First-principles data

formula  system  method  Ga-As distance (bond to the leaving group) [Å]  magnitude of the imaginary frequency [cm-1]
initial TS of Ga–As bond oxidation in Ga(OH)₂(H₂O)–AsH₂ (GaAs cluster model) by HO₂⁻ in aqueous solution  3 further explicit waters, etchant at 1 mol/L, multistep oxidation; at this point: As-O forms and O-O breaks  B3LYP-D4/C-PCM  2.451  541